Crystal & Space group & Method & Relative energy vs. the Pmm2 polymorph [meV/atom] \\
\hline
Ba2BiTaO6 & C2/m & r²SCAN & -133.1 \\
cubic CaPbSn$_2$O$_6$ (calcium lead tin oxide) & Fm$\bar{3}$m, no. 225 & SevenNet-l3i5 (machine-learned potential) & 29.35 \\